Simulation summary

[PBE] CsKI2 (P-3m1): atomic volume = 53.2 Å3/atom
[PBEsol] LuYIn4Ga2 (Pmm2), +1% biaxial strain in the (001) plane: atomic volume = 21.9 Å3/atom
[PET-MAD-S 1.6+D3(BJ) (machine-learned potential)] Hf2TiS3Se3 (Cm), +1.5% biaxial strain in the (001) plane: atomic volume = 23.1 Å3/atom
[PBEsol] SnGe7 (Cm), +1% biaxial strain in the (001) plane: atomic volume = 24.5 Å3/atom